Simulation summary

At the transition-state theory with Eckart tunneling on PW6B95-D3(BJ)//ωB97X-D3(BJ) level, the homogeneous gas-phase silylation step Zn(C₂H₅)₂ + Si₂H₆ → Zn(C₂H₅)(SiH₃) + SiH₃CH₂CH₃ (remark: not checked against measurements) shows a log10(k∞/cm³ molecule⁻¹ s⁻¹) at 100 °C of -33.2, a log10(k∞/cm³ molecule⁻¹ s⁻¹) at 200 °C of -29.3, a log10(k∞/cm³ molecule⁻¹ s⁻¹) at 300 °C of -26.8 and a log10(k∞/cm³ molecule⁻¹ s⁻¹) at 400 °C of -25.0.

At the transition-state theory with Eckart tunneling on r²SCAN-D4//ωB97X-D3(BJ) level, the gas-phase silylation SiH(CH3)3 + Si2H6 → CH3SiH(CH3)SiH3 + SiH3CH3 (remark: not checked against measurements) shows a log10(k∞/cm³ molecule⁻¹ s⁻¹) at 100 °C of -61.6, a log10(k∞/cm³ molecule⁻¹ s⁻¹) at 200 °C of -51.7, a log10(k∞/cm³ molecule⁻¹ s⁻¹) at 300 °C of -45.3 and a log10(k∞/cm³ molecule⁻¹ s⁻¹) at 400 °C of -40.7.

At the transition-state theory with Eckart tunneling on PBE0-D3(BJ)//ωB97X-D3(BJ) level, the gas-phase reaction SiCl3(CH2CH2CH3) + HOSiH2OSiH2OH → SiCl2(CH2CH2CH3)(OSiH2OSiH2OH) + HCl (second reactant: a molecular model of a pair of neighbouring silanols; surface modeled: silica) (remark: not checked against measurements; a proton relay through the neighboring OH wasn't searched, and can be far lower; part of the path wasn't followed, so the barrier may be higher) shows a log10(k∞/cm³ molecule⁻¹ s⁻¹) at 100 °C of -24.0, a log10(k∞/cm³ molecule⁻¹ s⁻¹) at 200 °C of -22.5, a log10(k∞/cm³ molecule⁻¹ s⁻¹) at 300 °C of -21.5 and a log10(k∞/cm³ molecule⁻¹ s⁻¹) at 400 °C of -20.7.

According to transition-state theory with Eckart tunneling on PBE0-D3(BJ)//ωB97X-D3(BJ) (ωB97X-V for some structures), the protonolysis reaction WF₆(g) + HCOOH(g) → W(HCOO)F₅(g) + HF(g) (remark: the same calculation in ωB97M-V missed its lab check on rates) has a log10(k∞/cm³ molecule⁻¹ s⁻¹) at 100 °C of -22.7, a log10(k∞/cm³ molecule⁻¹ s⁻¹) at 200 °C of -20.9, a log10(k∞/cm³ molecule⁻¹ s⁻¹) at 300 °C of -19.7 and a log10(k∞/cm³ molecule⁻¹ s⁻¹) at 400 °C of -18.8.

At the transition-state theory with Eckart tunneling on PBE0-D3(BJ)//ωB97X-D3(BJ) level, the gas-phase reaction Mo(MeCp)(CO)(NO) + SiH3OH → MoH(OSiH3)(MeCp)(CO)(NO) (second reactant: a molecular model of a lone silanol, in its smallest model; surface modeled: silica) (remark: not checked against measurements; overstated, as the saddle lies below the reactants) shows a log10(k∞/cm³ molecule⁻¹ s⁻¹) at 100 °C of -11.8, a log10(k∞/cm³ molecule⁻¹ s⁻¹) at 200 °C of -12.6, a log10(k∞/cm³ molecule⁻¹ s⁻¹) at 300 °C of -13.0 and a log10(k∞/cm³ molecule⁻¹ s⁻¹) at 400 °C of -13.4.

According to transition-state theory with Eckart tunneling on PBE0-D3(BJ)//ωB97X-D3(BJ), the gas-phase oxidative addition MoCp2 + H2 → MoH2Cp2 (remark: the same calculation in ωB97M-V missed its lab check on rates; needs a change of spin, so may be far slower; may be far slower at low pressure; a path in another spin may be far faster) has a decadic logarithm of the infinite-pressure rate coefficient in cm³ s⁻¹ molecule⁻¹ for the triplet route at 100 °C of -22.2, a decadic logarithm of the infinite-pressure rate coefficient in cm³ s⁻¹ molecule⁻¹ for the triplet route at 200 °C of -19.8, a decadic logarithm of the infinite-pressure rate coefficient in cm³ s⁻¹ molecule⁻¹ for the triplet route at 300 °C of -18.2 and a decadic logarithm of the infinite-pressure rate coefficient in cm³ s⁻¹ molecule⁻¹ for the triplet route at 400 °C of -17.1.

According to transition-state theory with Eckart tunneling on PBE0-D3(BJ)//ωB97X-D3(BJ), the gas-phase abstraction Pt(CH3)2(cod) + H → Pt(cyclo[CH2CH2CHCHCH2CHCHCH])(CH3)2 + H2 (cod: 1,5-cyclooctadiene) (remark: not checked against measurements) has a log10(k∞/cm³ molecule⁻¹ s⁻¹) at 100 °C of -11.2, a log10(k∞/cm³ molecule⁻¹ s⁻¹) at 200 °C of -11.1, a log10(k∞/cm³ molecule⁻¹ s⁻¹) at 300 °C of -10.9 and a log10(k∞/cm³ molecule⁻¹ s⁻¹) at 400 °C of -10.8.

At the transition-state theory with Eckart tunneling on PBE0-D3(BJ)//ωB97X-D3(BJ) level, the gas-phase reaction Ru(C2H5)Cp(CO) + Si(NH2)4 → RuH(NHSi(NH2)3)(C2H5)Cp(CO) (second reactant: a molecular model of an amino group; surface modeled: silicon nitride) (remark: not checked against measurements) shows a log10(k∞/cm³ molecule⁻¹ s⁻¹) at 100 °C of -27.1, a log10(k∞/cm³ molecule⁻¹ s⁻¹) at 200 °C of -24.6, a log10(k∞/cm³ molecule⁻¹ s⁻¹) at 300 °C of -23.0 and a log10(k∞/cm³ molecule⁻¹ s⁻¹) at 400 °C of -21.9.